First-principles data

Crystal & Space group & Method & Remark & Result \\
\hline
Na$_2$Mn$_3$S$_4$ & I-42m, tetragonal & DFT (r2SCAN) & the magnetic order is undecided & largest atomic moment 4.14 μB; magnetisation 0.27 T; lead of parallel spins over the best other order -331 meV per magnetic atom \\
Sr2HfReO6 & Pmc21 & DFT (r2SCAN) & - & largest atomic moment 1.21 μB; magnetisation 0.00 T; lead of parallel spins over the best other order -438 meV per magnetic atom \\
HgMnO$_3$ & Pnma, orthorhombic & r2SCAN+U & - & largest atomic moment 2.81 μB; magnetisation 0.65 T; lead of parallel spins over the best other order 7 meV per magnetic atom \\
AgCoF$_5$ & C2/c, monoclinic & r2SCAN+U & - & largest atomic moment 3.05 μB; magnetisation 0.00 T; lead of parallel spins over the best other order -26 meV per magnetic atom \\
Be$_2$MnO$_3$ & Cmc2$_1$, orthorhombic & r2SCAN+U & - & largest atomic moment 4.09 μB; magnetisation 0.00 T; lead of parallel spins over the best other order -56.6 meV per magnetic atom \\
FeNi$_2$Zn & I4/mmm, tetragonal & DFT (r2SCAN) & - & largest atomic moment 3.11 μB; magnetisation 1.05 T; size of the spin polarisation at Fermi level 5 %; lead of parallel spins over the best other order 70 meV per magnetic atom \\
Ca$_2$YbRuO$_6$ & P2$_1$/c, monoclinic & DFT (r2SCAN) & - & largest atomic moment 1.58 μB; magnetisation 0.00 T; lead of parallel spins over the best other order -28 meV per magnetic atom \\
Co2BO4 & Imma & r2SCAN+U & - & largest atomic moment 2.95 μB; magnetisation 1.40 T; lead of parallel spins over the best other order 9 meV per magnetic atom \\
Na$_3$CuFe$_4$O$_8$ & P1, triclinic & DFT (r2SCAN) & - & largest atomic moment 3.51 μB; magnetisation 0.00 T; lead of parallel spins over the best other order -385 meV per magnetic atom \\
Co3Si & Fm-3m & DFT (r2SCAN) & - & largest atomic moment 1.81 μB; magnetisation 1.18 T; size of the spin polarisation at Fermi level 53 %; lead of parallel spins over the best other order 133 meV per magnetic atom \\
TaTeSe & P6$_3$mc, hexagonal & r2SCAN+D4 & the magnetic order is undecided & largest atomic moment 0.40 μB; magnetisation 0.12 T; size of the spin polarisation at Fermi level 30 %; lead of parallel spins over the best other order 0.0 meV per magnetic atom \\
BeMnTiO$_4$ & Imma, orthorhombic & r2SCAN+U & - & largest atomic moment 4.10 μB; magnetisation 0.00 T; lead of parallel spins over the best other order -70 meV per magnetic atom \\
KCuF$_4$ & Cmc2$_1$, orthorhombic & DFT (r2SCAN) & - & largest atomic moment 1.11 μB; magnetisation 0.00 T; lead of parallel spins over the best other order -182 meV per magnetic atom \\
MnRhIr & I4mm & DFT (r2SCAN) & - & largest atomic moment 3.51 μB; magnetisation 0.00 T; size of the spin polarisation at Fermi level 0.0 %; lead of parallel spins over the best other order -214 meV per magnetic atom \\
Mn$_2$Co$_4$GaTe & P4/mmm, tetragonal & DFT (r2SCAN) & - & largest atomic moment 3.49 μB; magnetisation 1.29 T; size of the spin polarisation at Fermi level 93 %; lead of parallel spins over the best other order 178 meV per magnetic atom \\
Li3MnNbO5 & P-1 & r2SCAN+U & - & largest atomic moment 4.16 μB; magnetisation 0.00 T; lead of parallel spins over the best other order -18 meV per magnetic atom \\